Computed values

| formula | space group | case | functional | remark | result |
|---|---|---|---|---|---|
| Fe<sub>3</sub>Ge | Pm-3m | Cu<sub>Ge</sub> defect, substitution level 1/8 | DFT (r2SCAN) | - | electronic density of states near the Fermi level (within about 0.4 eV) 0.487 states/eV per atom; DOS spin polarization near E<sub>F</sub> -10.63 %; largest atomic spin magnetic moment 2.702 μ_B |
| Y<sub>8</sub>Sb<sub>3</sub>Te<sub>4</sub>S | R-3m | - | DFT (r2SCAN) | - | electronic density of states near the Fermi level (within about 0.4 eV) 0.411 states/eV per atom |
| Mn5NiS8 | I-4m2 | - | GAM | - | electronic density of states near the Fermi level (within about 0.4 eV) 0.500 states/eV per atom; DOS spin polarization near E<sub>F</sub> 50.51 %; largest atomic spin magnetic moment 3.773 μ_B |
| Cu<sub>2</sub>Sn | P4/nmm | - | mBEEF | doubtful | electronic density of states near the Fermi level (within about 0.4 eV) 0.305 states/eV per atom |
| SrCaPd4In2 | P-6m2 | neutral Sr vacancy, 32-atom cell | DFT (r2SCAN) | - | electronic density of states near the Fermi level (within about 0.4 eV) 0.433 states/eV per atom |
| Sc<sub>3</sub>SiC | Pm-3m | Ge<sub>Si</sub> defect, substitution level 1/7 | r2SCAN+SOC | - | electronic density of states near the Fermi level (within about 0.4 eV) 0.425 states/eV per atom |
| La<sub>5</sub>In<sub>3</sub>O | Fmmm | Fe<sub>In</sub> defect (9-fold site), substitution level 1/12 | hybrid DFT (HSE06) | - | electronic density of states near the Fermi level (within about 0.4 eV) 0.647 states/eV per atom |
| La2VPt3Si4 | P-4m2 | - | v2-sregTM | - | electronic density of states near the Fermi level (within about 0.4 eV) 0.547 states/eV per atom; DOS spin polarization near E<sub>F</sub> 13.50 %; largest atomic spin magnetic moment 1.667 μ_B |
| La<sub>2</sub>Rh<sub>2</sub>Au | P4/mbm | La<sub>Au</sub><sup>×</sup> defect, 30-site supercell | HSE12s | - | electronic density of states near the Fermi level (within about 0.4 eV) 0.492 states/eV per atom |
| V2CS2 | P-3m1 | neutral C vacancy, 35-atom cell | HSE06+D3(BJ) | - | electronic density of states near the Fermi level (within about 0.4 eV) 0.300 states/eV per atom |
| La<sub>2</sub>Rh<sub>3</sub>Ge | R-3m | Va<sub>Rh</sub><sup>×</sup> defect, 24-site supercell | DFT (PBEsol) | - | electronic density of states near the Fermi level (within about 0.4 eV) 0.588 states/eV per atom |
| YIrZn | P31m | Gd<sub>Y</sub> defect, substitution level 1/9 | optPBE-vdW | - | electronic density of states near the Fermi level (within about 0.4 eV) 0.474 states/eV per atom; DOS spin polarization near E<sub>F</sub> -1.04 %; net spin magnetic moment per cell 7.023 μ_B; largest atomic spin magnetic moment 6.762 μ_B |